CuZn2GaSe4 (space group R3m), neutral Zn-on-Cu antisite, 32-atom cell by r2SCAN meta-GGA -> mean outward relaxation of the nearest neighbours around the defect 0.061 Å, maximum atomic displacement in the host lattice 0.122 Å
LuRhSn (space group P31m), neutral Lu-on-Rh antisite (next to 6 Lu and 3 Sn), 27-atom cell by r2SCAN meta-GGA -> mean outward relaxation of the nearest neighbours around the defect 0.169 Å, maximum atomic displacement in the host lattice 0.421 Å
TaNb2Mo5 (space group I4/mmm), neutral Mo-on-Nb antisite defect, 32-atom cell by r2SCAN meta-GGA -> mean outward relaxation of the nearest neighbours around the defect -0.020 Å, maximum atomic displacement in the host lattice 0.021 Å
Sr3Ru4Sn4 (space group I-42m), neutral missing Sn atom, 33-atom cell by r2SCAN meta-GGA -> mean outward relaxation of the nearest neighbours around the defect -0.006 Å, maximum atomic displacement in the host lattice 0.294 Å
CaMgSc2Zn4 (space group R-3m), neutral Sc-on-Zn antisite defect (next to 3 Ca, 1 Mg, 4 Sc and 6 Zn), 32-atom cell by r2SCAN meta-GGA -> mean outward relaxation of the nearest neighbours around the defect 0.003 Å, maximum atomic displacement in the host lattice 0.400 Å
YMnAlS4 (space group Imma), neutral Y-on-Mn antisite, 28-atom cell by GGA-PBEsol (remark: not the ground state) -> mean outward relaxation of the nearest neighbours around the defect 0.117 Å, maximum atomic displacement in the host lattice 0.138 Å
Ge5Si5C2 (space group P3m1), neutral Si-on-C antisite (4-fold site), 36-atom cell by r2SCAN meta-GGA -> mean outward relaxation of the nearest neighbours around the defect 0.262 Å, maximum atomic displacement in the host lattice 0.298 Å
HfTaNbN3 (space group P3m1), neutral missing Nb atom (site 2 of 2), 48-atom cell by r2SCAN meta-GGA -> mean outward relaxation of the nearest neighbours around the defect 0.059 Å, maximum atomic displacement in the host lattice 0.095 Å
V2Pt9Ag (space group P4/mmm), neutral missing Pt atom (site 3 of 4), 24-atom cell by r2SCAN meta-GGA -> mean outward relaxation of the nearest neighbours around the defect -0.060 Å, maximum atomic displacement in the host lattice 0.100 Å
Ba5Ga2Sb (space group Fmmm), neutral missing Ga atom (site 2 of 2), 32-atom cell by r2SCAN meta-GGA -> mean outward relaxation of the nearest neighbours around the defect 0.265 Å, maximum atomic displacement in the host lattice 0.320 Å
Hf8C4N3 (space group C2/m), neutral Hf vacancy (next to 2 C and 3 N), 30-atom cell by r2SCAN meta-GGA -> mean outward relaxation of the nearest neighbours around the defect 0.101 Å, maximum atomic displacement in the host lattice 0.118 Å
spinel Sc2MnS4, neutral missing S atom, 28-atom cell by r2SCAN meta-GGA (remark: not the ground state) -> mean outward relaxation of the nearest neighbours around the defect 0.686 Å, maximum atomic displacement in the host lattice 1.777 Å
MgBeSe2 (space group Cm), neutral missing Se atom (next to 2 Be), 48-atom cell by HSE06 hybrid DFT -> mean outward relaxation of the nearest neighbours around the defect 0.166 Å, maximum atomic displacement in the host lattice 0.513 Å
Ca4MgSe5 (space group R-3m), neutral missing Ca atom (site 1 of 2), 30-atom cell by r2SCAN meta-GGA -> mean outward relaxation of the nearest neighbours around the defect 0.060 Å, maximum atomic displacement in the host lattice 0.067 Å
Sb4O5Br2 (space group P21/c), neutral Br vacancy, 44-atom cell by r2SCAN meta-GGA -> mean outward relaxation of the nearest neighbours around the defect -0.535 Å, maximum atomic displacement in the host lattice 0.558 Å
ZnNi2Se4 (space group I41/amd), neutral Zn-on-Ni antisite, 28-atom cell by r2SCAN meta-GGA -> mean outward relaxation of the nearest neighbours around the defect 0.121 Å, maximum atomic displacement in the host lattice 0.155 Å
KV3Sb5 (space group P6/mmm), neutral Sb vacancy (6-fold site), 27-atom cell by r2SCAN meta-GGA -> mean outward relaxation of the nearest neighbours around the defect 0.040 Å, maximum atomic displacement in the host lattice 0.086 Å
Rh4PdAl5 (space group P4/mmm), neutral Pd-on-Rh antisite defect (site 2 of 2), 40-atom cell by r2SCAN meta-GGA -> mean outward relaxation of the nearest neighbours around the defect 0.030 Å, maximum atomic displacement in the host lattice 0.033 Å
In3Al5N7P (space group P3m1), neutral Al vacancy (site 5 of 5), 48-atom cell by r2SCAN meta-GGA -> mean outward relaxation of the nearest neighbours around the defect -0.151 Å, maximum atomic displacement in the host lattice 2.069 Å
CoNi2Sb (space group P4/mmm), neutral missing Co atom, 32-atom cell by r2SCAN meta-GGA -> mean outward relaxation of the nearest neighbours around the defect -0.004 Å, maximum atomic displacement in the host lattice 0.051 Å
PbC2N2S2 (space group C2/c), neutral C vacancy, 28-atom cell by HSE06 hybrid DFT -> mean outward relaxation of the nearest neighbours around the defect -0.015 Å, maximum atomic displacement in the host lattice 1.242 Å
Pt5Se6Te4 (space group P-1), neutral Pt-on-Te antisite defect (site 1 of 2), 30-atom cell by r2SCAN+rVV10 -> mean outward relaxation of the nearest neighbours around the defect -0.068 Å, maximum atomic displacement in the host lattice 0.123 Å
SnSi4Ge5 (space group Imm2), neutral missing Si atom (site 3 of 4), 30-atom cell by r2SCAN meta-GGA -> mean outward relaxation of the nearest neighbours around the defect -0.168 Å, maximum atomic displacement in the host lattice 0.216 Å
Pd2Au5Zn (space group Pbam), neutral Au-on-Pd antisite defect, 32-atom cell by r2SCAN meta-GGA -> mean outward relaxation of the nearest neighbours around the defect 0.028 Å, maximum atomic displacement in the host lattice 0.074 Å